MS-B86bl predicts that Co3PdNi [Cmcm] (remark: doubtful: it includes the strain energy of another functional's geometry) has a ΔHf of 0.03 eV/atom. r²SCAN+rVV10 gives the neutral V_{O} defect in MnS2O6F2 [P-3] (supercell size: 33 atoms) a net spin magnetization integrated over the cell of 15 μB and a max. atomic spin moment ms of 4.396 μB. DFT (LDA) gives Ni6AuAg3In2 [P3m1] a density of electronic states g(E) within roughly 0.4 eV on either side of the Fermi level of 1.089 states/eV per atom. hybrid DFT (HSE06) gives CdHg3Se3Te [R3m] a cell volume per atom of 30.8 Å3/atom. DFT (r2SCAN) gives the As_{Si} defect in K3SiTe3 [C2/m] (substitution level 1/4) an a of 9.727 Å, a unit-cell parameter b of 13.80 Å, a c of 8.932 Å, a mean distance between the dopant and its 4 nearest neighbours of 2.656 Å and a relative change in mean atomic volume of 0.776 %. sX-LDA gives a (11-20)-oriented surface of FrLuS2 [R-3m] (4.0 Å thick layer) a theoretical bandgap energy of 3.19 eV. DFT (r2SCAN) gives Na3LiRu4O8 [C2/m] a cell volume per atom of 9.6 Å3/atom. DFT-PBEsol gives the neutral V_{Sr} defect in SrRuCuO5 [C2/c] (32-atom supercell, referenced to the pure elements) a formation energy of 7.46 eV. HISS predicts that the (010) surface of CdZnS2 [Pmc21] (13.8 Å film) has a theoretical Eg (direct) of 3.253 eV. hybrid DFT (HSE06) predicts that S substituting for F (site 2 of 5) in K2HTiF7 [P21/m] (1 in 28) (remark: doubtful: the result may have an error that comes from the set-up or the analysis) has a max. atomic spin moment ms of 0.463 μB. DFT (r2SCAN) gives a (100)-oriented surface of Co4Ni3 [Immm] (4.9 Å thick layer) a density of electronic states g(E) within roughly 0.2 eV on either side of the Fermi level of 0.836 states/eV per atom, a spin polarization near the Fermi level of -67.51 % and a max. atomic spin moment ms of 2.095 μB. HISS predicts that a (110)-oriented surface of ordered PdGe0.5Si0.5 [P4mm] (14.5 Å thick layer) (remark: doubtful: it includes the strain energy of another functional's geometry) has a surface energy per unit area of 0.75 J m-2. DFT-PBEsol predicts that Rb2GeF6 [P-3m1] has a B0 of 27 GPa. DFT-PBEsol predicts that a (11-20)-oriented surface of AgBr3 [R-3m] (4.2 Å thick layer) has an electron affinity of 5.15 eV. BEEF-vdW predicts that Pd substituting for Ru in NbRuNiAl [F-43m] (1 in 8) has a density of electronic states g(E) within roughly 0.4 eV on either side of the Fermi level of 0.919 states/eV per atom. DFT (LDA) predicts that a (010)-oriented surface of ordered Sn0.25Ge0.75 [Pmm2] (13.7-Å-thick slab passivated with hydrogen) has a density of electronic states g(E) within roughly 0.2 eV on either side of the Fermi level of 0.028 states/eV per atom. hybrid DFT (HSE06) gives the As_{Se} defect in MgAg2SnSe4 [I-42m] (5% As doping) a net spin magnetization integrated over the cell of 1 μB and a max. atomic spin moment ms of 0.287 μB. DFT (r2SCAN) predicts that a (110)-oriented surface of Ag2ZnF5 [Cmcm] (8.0 Å thick layer) has an E_vac − E_VBM of 6.87 eV. rVV10 gives Sn2HfSiO6 [R3] a stiffness matrix element C13 of 16.02 GPa, a stiffness matrix element C33 of 27.89 GPa, a stiffness matrix element C44 of 13.26 GPa and a Voigt-Reuss-Hill Poisson ratio ν_VRH of 0.249. DFT (LDA) predicts that LiSeAsS [Cm] has a theoretical widest DOS gap near the Fermi level EF of 0.641 eV and a theoretical energy separation between the highest filled and lowest empty states of 0.641 eV. DFT-PBEsol gives the neutral V_{Nb} defect (next to 1 Ge, 4 Nb, 4 Ni and 4 Si) in Nb2Ni2GeSi [P4mm] (supercell size: 24 atoms) a density of electronic states g(E) within roughly 0.4 eV on either side of the Fermi level of 0.655 states/eV per atom. PBEsol+DMFT gives VSe2 [C2/m] a theoretical bandgap energy of 0.00 eV. MS-B86bl gives Sr2Cu4GaSn3 [P-4m2] a density of electronic states g(E) within roughly 0.4 eV on either side of the Fermi level of 0.418 states/eV per atom. DFT (r2SCAN) predicts that a (11-20)-oriented surface of eta-Ti3N2 (6.0 Å thick layer) has a work function of 3.09 eV. DFT (r2SCAN) predicts that the neutral V_{O} defect in Y3InO [P6_3/mmc] (30-atom supercell, referenced to the pure elements) has a formation energy of 6.45 eV. hybrid DFT (HSE06) predicts that a (100)-oriented surface of LaPdGeP [P4/nmm] (10.4 Å thick layer) has a work function of 3.66 eV. rev-vdW-DF2 predicts that WMoSe3Te [P-3m1] has a B0 of 48 GPa. DFT-PBEsol predicts that Sn3Ge11 [R3m] has a density of electronic states g(E) within roughly 0.4 eV on either side of the Fermi level of 0.075 states/eV per atom. BEEF-vdW predicts that a (001)-oriented surface of TaSi [P2_13] (10.0 Å thick layer) has a density of electronic states g(E) within roughly 0.2 eV on either side of the Fermi level of 0.448 states/eV per atom. DFT (r2SCAN) predicts that the Bi_{Sb} defect (4-fold site) in Y2Ni4GeSb3 [P-4m2] (substitution level 1/12) has an a of 4.276 Å, a c of 10.05 Å, a mean distance between the dopant and its 4 nearest neighbours of 2.531 Å and a relative change in mean atomic volume of 0.697 %. DFT (r2SCAN) gives a (100)-oriented surface of V4Ru4Ni5 [I4/m] (9.2 Å thick layer) a density of electronic states g(E) within roughly 0.2 eV on either side of the Fermi level of 0.831 states/eV per atom. DFT-PBEsol predicts that LuAlH4F2 [I4/mmm] has a highest phonon frequency at q = 0 for the cell used in the calculation of 1968 cm⁻¹.